Compound; Space group; Functional; Refractive index from the r2SCAN meta-GGA; Δn (r2SCAN)
Cs3AlF6; Fm-3m; r2SCAN, on the structure from PBE0, of the electrons alone; 1.478; 0.000